DD-PBE0 on HSE06 geometries gives the Fe interstitial (Fe_{i}) in Si (charge 0, spin 1, about Td symmetry, nucleus: Si with 4 Si at 2.35 to 2.38 Å and 1 Fe at 2.74 Å, 2.74 Å from the atom with the most spin, mean of 6 alike) a Voronoi spin population of the atom of -0.025 electrons.
PBE0-D3(BJ) predicts that the gas-phase reaction CH2CHCCH → CHCCCH + H2 (remark: not checked against measurements) has a reaction enthalpy at 298 K of 191.0 kJ mol⁻¹ and a ΔrS at 298 K, 1 bar of 100 J/(mol K).
LC-ωPBE-D3(BJ)/SMD//B3LYP-D4 gives wet-chemical Si-H bond oxidation by aqueous H2O2 in a SiH(GeH3)2-H cluster representing SiGe (microsolvated by 3 additional H2O, c(etchant) = 1 mol/L, oxidation in multiple steps) (remark: this method missed its lab check; in ωB97M-V/SMD it lies below a neighboring minimum, so is no barrier from that side) a relative Gibbs free energy of TS1 (Si-O bond forming and 2 H transfers, 25 °C, separated reactants set to zero) of 107.3 kJ mol⁻¹.
PBEsol on HSE06 geometries predicts that substitutional Ni on the Hf site (NiHf) in monoclinic HfO2 (P2_1/c) (charge 0, spin 1, about C1 symmetry, nucleus: O with 1 Ni at 1.86 Å and 2 Hf at 2.05 to 2.12 Å, 1.86 Å from the atom with the most spin) (remark: the ground state is unsure; not a gapped ground state in this method) has an isotropic ¹⁷O hyperfine constant A_iso of -5.43 MHz, a uniaxial hyperfine constant b of the oxygen-17 nucleus (A∥ = a + 2b) of -1.13 MHz, a quadrupolar coupling constant χ of oxygen-17 of -6.15 MHz and a Voronoi spin population of the atom of 0.010 electrons.
r2SCAN + defect scattering theory predicts that Al vacancy in Al2Ti (Cmmm) (the 2d Al site, with the a axis shorter than b) (remark: not checked against measurements) has an orientationally averaged specific residual resistivity (dilute limit) of 12.8 μΩ cm per at.%, an a-axis residual resistivity per atomic percent in the dilute limit of 5.64 μΩ cm per at.%, a dρ_0,b/dc (c → 0) of 11.2 μΩ cm per at.% and a residual resistivity increase per at.% of defects along [001], dilute limit of 21.7 μΩ cm per at.%.
LAK on r2SCAN geometries predicts that a Ga atom (neighbours O at 1.80, 1.82, 1.85 and 1.92 Å; nearest metal Ga at 2.93 Å; 2.25 Å from the defect) at an O vacancy holding one H (charge 0; as H on metal; the missing O was bonded to 3 Ga; nearest metals Ga at 1.1 Å, Ga at 1.8 Å, Ga at 3.0 Å, Ga at 3.5 Å and Ga at 3.7 Å) in Ga2O3 in the amorphous state (remark: not checked against measurements; a learned potential made the glass; the isotropic part lacks core polarization; this form is never the stable one in HSE06) has a ⁶⁹Ga Fermi-contact hyperfine constant of -26.2 MHz, a principal value of A(⁶⁹Ga) with the smallest magnitude of -23.1 MHz, a principal ⁶⁹Ga hyperfine coupling constant of intermediate magnitude of -27.5 MHz and a largest-magnitude principal component of the gallium-69 hyperfine interaction of -27.9 MHz.
RPBE//rev-vdW-DF2 predicts that splitting of RhCl(CO)* into RhCl* + CO* on the mixed aluminum/rhodium-terminated RhAl(110) surface has an activation energy from the adsorbed reactant of 0.93 eV.
r2SCAN on r2SCAN+rVV10 geometries predicts that a surface Zr atom (bonded to 7 O; 1.5 Å below the adsorbate-free surface's top heavy atom) beside reacted benzotriazole (split into C6H4N3 (on Zr) and H (on O)) on ZrO2(-111) (monoclinic, hydroxylated, bridging OH at 4.5 nm⁻²) (adsorbed at a surface density of 0.75 × 10¹⁴ per cm²) (remark: other products may be lower) has a Q_Bader of Zr (ground state) of 2.67 e and an atoms-in-molecules (AIM) charge on Zr with the core vacancy present and its charge counted of 2.73 e.
harmonic transition-state theory on optB88-vdW//rev-vdW-DF2 gives the elementary step SiH3Cl* → SiH2Cl* + H* at the Ni/Si-terminated (111) surface of NiSi (remark: the same calculation in rev-vdW-DF2 missed its lab check on barriers; the saddle is mainly another motion than the bond's breaking) a log₁₀ of the forward rate constant kf (s⁻¹) at 200 °C of 9.3, a log₁₀ of the forward rate constant kf (s⁻¹) at 300 °C of 9.6, a log₁₀ of the forward rate constant kf (s⁻¹) at 400 °C of 9.9, a lg(k_rev/s⁻¹) at 300 °C, site-normalised, unit coverages of -0.2 and a base-10 logarithm of the reactive sticking coefficient at 300 °C of -1.9.
PBE0-D3(BJ)/SMD//B3LYP-D4 gives the aqueous cleavage of the Si-N bond of Si(OH)3-NHCH3 (a cluster model of SiCN) by F⁻ (3 further explicit waters, etchant at 1 mol/L, associative path) (remark: this method missed its lab check) a relative Gibbs energy of the pre-reactive complex (25 °C, separated reactants as zero) of 21.4 kJ mol⁻¹, a free energy of the Si–F bond-forming transition state TS1 relative to the isolated reactants at 25 °C of 45.2 kJ mol⁻¹, a Gibbs energy change from the separated reactants to the first intermediate (adduct) at 25 °C of 40.6 kJ mol⁻¹, a free energy of the hydrogen-transfer transition state TS2 with respect to the isolated reactants at 25 °C of 38.5 kJ mol⁻¹, a free energy of intermediate 2 (an adduct) with respect to the isolated reactants at 25 °C of 20.3 kJ mol⁻¹ and a ΔG‡ for H transfer via TS3 measured from the separated reactants at 25 °C of 22.1 kJ mol⁻¹.
HSE06 gives substitutional Ta on the Si site (TaSi) in zinc-blende SiGe (ordered phase of the alloy, minimum-energy defect configuration at each q) (remark: not checked against measurements) an isotropic elastic dipole in charge state -1 with the Fermi level at the VBM (positive for lattice expansion) of 6.0 eV.
HSE06-D3(BJ)//r2SCAN+rVV10 predicts that the etch step (*N)2(*NH)SiF + HF(g) + H2O(g) → (*N)(*NH)SiF2 + *NH + H2O(g) (HF breaking the Si-N back bond (to *N), with H2O as the proton's relay) on β-Si3N4(0001) terminated with 6.0 OH/nm² and 6.0 NH/nm² (surface unit cell of 1.50 nm²) (remark: not checked against measurements; the surface is metastable, as it has a lower form) has a total adsorption energy of both molecules before reaction, negative if bound of -1.09 eV, a ΔE (separated reactants → separated products) of 0.06 eV, a most favorable ΔEr among the sites examined, with reactants and products both at infinite separation of -0.12 eV and an energy of reaction from the isolated reactants to the adsorbed products, without desorption of -0.43 eV.
harmonic transition-state theory on optB88-vdW//rev-vdW-DF2 predicts that the reaction between adsorbed cyclo[C(C(C)(CH3))CHCC(C)CHCH] and adsorbed O that yields adsorbed cyclo[C(C(C)(CH2))CHCC(C)CHCH] and OH on Ru(10-11) (remark: the same calculation in rev-vdW-DF2 missed its lab check on barriers) has a log10 k_fwd (s⁻¹ per site, unit coverages) at 200 °C of -3.6, a log10 k_fwd (s⁻¹ per site, unit coverages) at 300 °C of -0.8, a log10 k_fwd (s⁻¹ per site, unit coverages) at 400 °C of 1.2 and a lg(k_rev/s⁻¹) at 300 °C, site-normalised, unit coverages of 5.0.
TASK predicts that oxygen vacancy near the Al2O3/GaN(0001) interface (4.8 Å deep in a-Al2O3 on Ga-face GaN (0001), interface 1, 3 Al neighbours) (remark: one site in one model; shallow levels aren't counted; a lower structure may be missing) has an equilibrium trap charge state with the Fermi level at Ev of GaN of 2 e and a q(EF = E_CBM), GaN of 0.00 e.
optB88-vdW//rev-vdW-DF2 predicts that H2 on MeCp-covered Ir(111) (MeCp coverage 2.5 nm⁻²) (1.61 nm² surface supercell) (remark: the same calculation in rev-vdW-DF2 missed its lab check on clean surfaces; the clean surface's cell may differ in width) has an adsorption energy difference from the bare surface (positive if weaker) of -0.04 eV.
transition-state theory on HSE06-D3(BJ)//r2SCAN+rVV10 gives WF6 adsorbed on a full inhibitor layer of acetic acid (bound by AcOH + OH* → C2H3O2* + H2O; 3.4 per nm²), less one molecule per cell, on a-SiO2 with a surface OH coverage of 4.1 per nm² (at a gas pressure of 10 Pa, in a 1.45 nm² simulation cell) (remark: not checked against measurements; one patch of a glass that a learned potential made; the slab has a lower form; with estimated vibrations) a log10 θeq of the intact molecule at 400 °C, neglecting reactions of -9.3.